Calculated properties

We ran PBEsol+D3(BJ) on AuCuGe₂La (I-4m2) and found that its density of electronic states g(E) within roughly 0.2 eV on either side of the Fermi level is 0.253 states/eV per atom. We ran PET-MAD-S 1.6 (machine-learned potential) on F₆Na₂Ti (P-31m) (remark: without LO-TO splitting) and found that its highest optical phonon frequency at Γ is 586 cm-1.